Calculated properties

At the PBEsol level, Mo-doped Cu Σ5 (310)[001] symmetric tilt grain boundary (fcc) (0.81 nm² per solute atom) (remark: only its sign in r2SCAN was checked against measurements) shows a Rice-Wang strengthening energy per solute atom (positive = strengthening, negative = embrittling), solute left at its as-cleaved site of 1.58 eV.

At the RPBE level, S substituting for Co at the coincidence interface of Si-terminated CoSi2(111) with bcc Ta(110) (one impurity atom per 1.22 nm², near-coincidence match of 5:8 surface cells, in-plane rotation 24.7°, misfit accommodated by straining the tantalum 0.5% and -1.5%) (remark: the same calculation in r2SCAN missed its lab check; an idealized interface, with no sites tried inside the Ta; the conductor would break within itself first) shows a free-surface minus interface segregation energy per solute atom (Rice-Wang, negative = embrittling), with the solute on the Ta fracture surface of -3.47 eV.

According to r²SCAN, Si substituting for Cu at the metastable Σ5 (310)[001] symmetric tilt grain boundary in θ-CuAl2 (0.91 nm² per solute atom) (remark: not checked against measurements) has a solute-induced change in the work of separation per solute atom in the Rice-Wang model, lowest-energy site on either fracture surface (negative = embrittling) of -0.86 eV, a ΔW_sep per unit area with the solute on its preferred fracture surface, at the most stable site of -0.15 J/m² and an E_seg^FS (substitutional in bulk CuAl2 → lowest-energy site on either fracture surface, negative = bound) of -0.97 eV.

At the PBEsol level, Mn at the Σ19 (116)[1-10] symmetric tilt grain boundary in bcc Mo (0.61 nm² per solute atom) (remark: only its sign in r2SCAN was checked against measurements) shows a Rice-Wang strengthening energy per solute atom (positive = strengthening, negative = embrittling), solute left at its as-cleaved site of 0.67 eV.